Computed values

r2SCAN+U and HSE06 run on tetragonal PbMn(SO4)2 (P43212) (remark: signs depend on the cell's orientation) finished: piezoelectric constant e14 = 0.07 C m⁻²